DFT results

CrSi2 in Fddd | DFT (PBEsol) | formation energy per atom -0.43 eV per atom; vs measured: CrSi2 (P6222): formation enthalpy = -80 kJ/mol (298 K)
YScPt4Al2 in P-6m2, No. 187, neutral vacant platinum site (next to 3 Al, 4 Pt, 3 Sc and 1 Y), 32 atoms per supercell, pure elements as reference | DFT (PBEsol) | ΔEf 2.46 eV
CaHOF in Pmn21, (010) surface, 11.1 Å film | rVV10 (remark: doubtful: it includes the strain energy of another functional's geometry) | surface energy γ 0.61 J m⁻²
Pb3Sn2HgTe6 in P-1, No. 2, substitutional antimony impurity at the tellurium site (next to 3 Pb and 3 Sn), on 1 of 18 sublattice sites | BEEF-vdW | DOS within ~0.4 eV of EF 0.329 states/eV per atom
Y2IrSi2 in C2/m | HSE06 hybrid DFT (remark: doubtful: it includes the strain energy of another functional's geometry) | formation energy per atom -1.10 eV per atom
GeS2 in Fdd2, Fe substituting for Ge (site 1 of 2), 1 in 12 | DFT-LDA (remark: doubtful) | theoretical width of the largest electronic gap close to EF 0.566 eV; vs measured: undoped GeS2 (amorphous): optical gap = 3.15 eV
strontium gallate in Ama2, No. 40, neutral vacant oxygen site (site 1 of 3), 42 atoms per supercell, pure elements as reference | HSE06 hybrid DFT | ΔEf 4.09 eV
ordered CdS0.75Te0.25 in R3m, No. 160, substitutional chlorine impurity at the sulfur site (site 2 of 3), on 1 of 12 sublattice sites | DFT-LDA (remark: doubtful: it includes the strain energy of another functional's geometry) | substitution energy E_sub 0.40 eV
La5AuSn2 in Pbam, No. 55, (0 1 0)-oriented surface, d_slab = 12.8 Å | BEEF-vdW (remark: doubtful: it includes the strain energy of another functional's geometry) | surface energy γ 0.93 J m⁻²
tricopper silicide in Pm-3m, No. 221, (1 1 1)-oriented surface, d_slab = 6.2 Å | HSE03 (remark: doubtful: it includes the strain energy of another functional's geometry) | surface energy γ 0.99 J m⁻²
Pb3Sn3S2Se4 in P-3m1, No. 164 | HISS (remark: doubtful: the gap is so narrow that the bands may be inverted) | me* 0.12 m₀
VMoN in P4/nmm, No. 129, (1 0 0)-oriented surface, d_slab = 7.2 Å | DFT (PBEsol) | magnetization M 0.11 μB/atom
PoHgSe2 in C2/m, sheet, 2 layers | HSEsol | theoretical direct band gap 1.271 eV
HgSnBi2 in Fm-3m, No. 225, substitutional gallium impurity at the tin site, on 1 of 8 sublattice sites | HSE06 hybrid DFT (remark: doubtful) | substitution energy E_sub -0.20 eV
Ir5Rh4 in Immm, No. 71, (0 0 1)-oriented surface, d_slab = 22.8 Å | r2SCAN meta-GGA | average nearest-neighbor distance 2.674 Å | slab thickness d between the centres of the outermost atoms 20.89 Å | separation of the closest pair of atoms 2.627 Å
Bi3InS6 in P21/m, (010) surface, 6.0 Å film | DFT (PBEsol) | valence band maximum below the vacuum level 5.67 eV